DFT results

Compound; Space group; Method; Result
Hf2S3; R-3; r²SCAN; volume 20.3 Å³/atom
Ta4OsRu3; C2; PET-MAD-S 1.6 (machine-learned potential); energy of formation -0.33 eV/atom